DFT results

Within r2SCAN+rVV10//rev-vdW-DF2, cyclo[CH2CH2CH2CH2CH2CH] adsorbed on Mo(111) (remark: the same calculation in rev-vdW-DF2 missed its lab check) is found to have an energy of formation from CH₄(g) and H₂(g) of 3.80 eV.
RuO3(OH) adsorbed on Ru(10-15) was studied in optB88-vdW//rev-vdW-DF2 (remark: the same calculation in rev-vdW-DF2 missed its lab check), where its formation energy E_f with respect to solid ruthenium and gaseous H₂O and H₂ equals -0.97 eV.
Within DD-PBE0, Cl on O's site in amorphous InGaZnO4 of low density (5.24 g/cm³) (at an O site originally bonded to Zn at 1.99 Å, Zn at 2.00 Å, In at 2.05 Å, In at 2.16 Å, Fermi level at the conduction band minimum, against ½Cl2 and ½O2) (remark: a learned potential made the glass; not checked against measurements; one site in one model; includes a lasting rearrangement of the glass) is found to have an E_f (q = +1) of 1.85 eV.